Simulation summary

TM gives a thin film exposing the (001) face of Ba2LaO3 (approximately 12 Å thick, indexed in the ordered unit cell, with Ca on the outermost Ba sites) a work function of 2.78 eV.